Computed values

Calculations on VRu<sub>4</sub>Si<sub>3</sub> (space group Im-3m) with r2SCAN yield a ΔH<sub>f</sub> of -0.64 eV per atom.

With r2SCAN, we obtain for NdThCo<sub>4</sub> (space group R3m) a ΔH<sub>f</sub> of 0.01 eV per atom.

With r²SCAN+rVV10, we obtain for V5Te4 (space group C2/m) (no spin) a ΔH<sub>f</sub> of -0.41 eV per atom.

Calculations on In<sub>2</sub>TeSe (space group P-3m1) with r²SCAN+rVV10 yield a ΔH<sub>f</sub> of -0.53 eV per atom.

With r2SCAN, we obtain for Mg<sub>2</sub>BN<sub>2</sub>Br (space group C2/c) a ΔH<sub>f</sub> of -1.27 eV per atom.

With r2SCAN, we obtain for Ba<sub>2</sub>GaAl (space group Cmcm) a ΔH<sub>f</sub> of -0.34 eV per atom.

With r2SCAN, we obtain for TiFe<sub>2</sub>Al<sub>5</sub> (space group I4/mmm) a ΔH<sub>f</sub> of -0.32 eV per atom.

With r²SCAN+U+rVV10, we obtain for Mn<sub>3</sub>PdO<sub>8</sub> (space group R-3m) a ΔH<sub>f</sub> of -1.44 eV per atom.

With r²SCAN+rVV10, we obtain for MgHg<sub>2</sub>Se<sub>3</sub> (space group Imm2) a ΔH<sub>f</sub> of -0.62 eV per atom.

Calculations on ZrMo<sub>2</sub>Al<sub>4</sub> (space group I4/mmm) with r2SCAN yield a ΔH<sub>f</sub> of -0.41 eV per atom.

With r2SCAN, we obtain for CeRh<sub>2</sub>As<sub>2</sub> (space group P4/nmm) a ΔH<sub>f</sub> of -1.03 eV per atom.

Calculations on SmCuPb (space group P63mc) with r2SCAN yield a ΔH<sub>f</sub> of -0.53 eV per atom.

Calculations on NbCo<sub>2</sub>B<sub>4</sub> (space group Immm) with r2SCAN yield a ΔH<sub>f</sub> of -0.48 eV per atom.

Calculations on rhombohedral BiFeO<sub>3</sub> with r²SCANh yield a ΔH<sub>f</sub> of -1.53 eV per atom.

With r2SCAN, we obtain for Pb<sub>3</sub>TiO<sub>5</sub> (space group P1) a ΔH<sub>f</sub> of -1.83 eV per atom.

With r2SCAN, we obtain for Bi<sub>5</sub>Al<sub>3</sub>Br<sub>12</sub> (space group R-3c) a ΔH<sub>f</sub> of -0.93 eV per atom.